| formula | symmetry | case | method | result |
|---|---|---|---|---|
| Ga3BP3Sb | Amm2 | on the lattice of Al3BP3Sb | HSEsol+SOC | computed direct gap E$_g$,dir 1.339 eV |
| Ni$_2$CuAuSn$_8$ | I4/mmm, No. 139 | - | HSE | V/N 21.9 Å³ per atom |
| Ba$_2$TlNbO$_6$ | I4/m, No. 87 | - | r²SCAN | lowest Γ-point phonon frequency excluding acoustic modes (imaginary reported as negative) 27.20 cm^-1; ⟨ε$_∞$⟩ 5.117; zero-frequency electronic refractive index (directional average) 2.262; extraordinary minus ordinary refractive index 0.011 |
| CsYIn$_2$Br$_6$ | R3, No. 146 | - | HISS | bulk modulus B$_0$ 12 GPa |